DFT results

At the DFT (r2SCAN) level, NiB in I41/amd shows a crystallographic density Dx of 7.296 g/cm^3, a mean distance to the closest neighbouring atom of 1.932 angstrom, an a of 2.938 angstrom, a unit-cell parameter c of 14.66 angstrom and a shortest interatomic distance involving Ni of 2.082 angstrom. In experiments on NiB (CrB type, Cmcm), the density is 7.13 g/cm³.

According to hybrid DFT (HSE06), TaVO5 in P-1, triclinic has a crystallographic density Dx of 6.642 g/cm^3, a mean distance to the closest neighbouring atom of 1.776 angstrom, an a of 4.786 angstrom, a unit-cell edge length b of 5.427 angstrom, a unit-cell parameter c of 6.532 angstrom and an average bond length from Ta to its 6 closest atoms of 2.004 angstrom.

According to DFT (r2SCAN), AgAl3P2Te2 in P-4m2 has a crystallographic density Dx of 4.166 g/cm^3, a mean distance to the closest neighbouring atom of 2.504 angstrom, an a of 4.053 angstrom, a unit-cell parameter c of 12.28 angstrom and a mean distance between the phosphorus site and the 4 closest atoms of 2.412 angstrom.

According to hybrid DFT (HSE06), Rb2AsAgCl6 in Fm-3m, cubic has a crystallographic density Dx of 3.354 g/cm^3, a mean distance to the closest neighbouring atom of 2.746 angstrom, an a of 10.39 angstrom and a mean distance between the arsenic site and the 6 closest atoms of 2.486 angstrom.

At the DFT (r2SCAN) level, CaMg2Se3 in Immm, orthorhombic shows a crystallographic density Dx of 4.018 g/cm^3, a mean distance to the closest neighbouring atom of 2.746 angstrom, an a of 3.962 angstrom, a unit-cell edge length b of 5.699 angstrom, a unit-cell parameter c of 11.92 angstrom and an average bond length from Se to its 6 closest atoms of 2.822 angstrom.

According to DFT (r2SCAN), Cs2KWF6 in Fm-3m, cubic has a crystallographic density Dx of 5.168 g/cm^3, a mean distance to the closest neighbouring atom of 2.344 angstrom, an a of 9.184 angstrom and a mean distance between the potassium site and the 6 closest atoms of 2.536 angstrom.

At the DFT (r2SCAN) level, CdCN2 in R-3m shows a crystallographic density Dx of 7.231 g/cm^3, a mean distance to the closest neighbouring atom of 1.954 angstrom, an a of 2.692 angstrom, a unit-cell parameter c of 16.73 angstrom and a mean distance between the carbon site and the 6 closest atoms of 1.784 angstrom.

At the hybrid DFT (HSE06) level, Zn3Cd2HgTe6 in P3m1, trigonal shows a crystallographic density Dx of 5.975 g/cm^3, a mean distance to the closest neighbouring atom of 2.718 angstrom, an a of 4.487 angstrom, a unit-cell parameter c of 22.11 angstrom and a mean distance between the zinc site and the 4 closest atoms of 2.702 angstrom.

According to DFT (PBEsol), BiCuSeTe in R-3m, rhombohedral has a crystallographic density Dx of 7.545 g/cm^3, a mean distance to the closest neighbouring atom of 2.704 angstrom, an a of 4.195 angstrom, a unit-cell parameter c of 41.51 angstrom and a mean distance between the bismuth site and the 10 closest atoms of 3.440 angstrom.

At the r²SCAN+rVV10 level, VHf2S2Se4 in C2, monoclinic shows a crystallographic density Dx of 6.362 g/cm^3, a mean distance to the closest neighbouring atom of 2.509 angstrom, an a of 6.274 angstrom, a unit-cell edge length b of 10.82 angstrom, a unit-cell parameter c of 6.056 angstrom and an angle β between the conventional lattice vectors a and c of 90.07 deg.

According to DFT (r2SCAN), Ta4TiW5 in P4/mmm, tetragonal has a crystallographic density Dx of 16.90 g/cm^3, a mean distance to the closest neighbouring atom of 2.781 angstrom, an a of 3.218 angstrom, a unit-cell parameter c of 16.04 angstrom and a mean distance between the titanium site and the 8 closest atoms of 2.765 angstrom.

According to DFT (r2SCAN), ordered Mg0.75Zn0.25Te in P-43m, cubic has a crystallographic density Dx of 4.156 g/cm^3, a mean distance to the closest neighbouring atom of 2.720 angstrom, an a of 6.376 angstrom, an average bond length from Zn to its 4 closest atoms of 2.677 angstrom and an average bond length from Mg to its 4 closest atoms of 2.790 angstrom.